Calculated properties

Crystal & Space group & System & Functional & Result \\
\hline
F interstitial at a (011) twin boundary in C54-phase TiSi$_{2}$ & - & 0.88 solute atoms nm⁻², cell setting with a shortest and c longest & DFT (r2SCAN) & minimum F-Si distance 1.81 Å; minimum F-Ti distance 2.02 Å; fluorine solute charge by Bader partitioning -0.94 e; change in grain boundary normal expansion with respect to the clean boundary 0.05 Å \\
TaSi$_{2}$ & P6$_{2}$22 & interstitial fluorine, most stable position, F coordination: 1 Si + 2 Ta & DFT (r2SCAN) & minimum F-Si distance 1.72 Å; minimum F-Ta distance 2.12 Å; separation of the fluorine atom from the closest ideal F-neighboring silicon lattice site 1.13 Å \\